DFT results

With r²SCAN+rVV10 with HSE06 band edges, we obtain for P63mc CdBr2(0001) [4H polytype] on R-3c Al2O3(0001) a band offset VBM(film) − VBM(substrate) of -0.792 eV and a band offset CBM(film) − CBM(substrate) of -5.10 eV.
With r²SCAN+rVV10 with HSE06 band edges, we obtain for Pm-3m KMgF3(100) on R-3m YOF(0001) a band offset VBM(film) − VBM(substrate) of -2.29 eV and a band offset CBM(film) − CBM(substrate) of 0.847 eV.
With r²SCAN+rVV10 with HSE06 band edges, we obtain for barium fluoride (111) deposited on yttrium oxyfluoride (0001) a band offset VBM(film) − VBM(substrate) of -2.08 eV and a band offset CBM(film) − CBM(substrate) of 0.0977 eV.
With r²SCAN+rVV10 with HSE06 band edges, we obtain for zinc telluride (111)A deposited on bismuth telluride (0001), fit 2 a band offset VBM(film) − VBM(substrate) of 0.839 eV and a band offset CBM(film) − CBM(substrate) of 2.61 eV.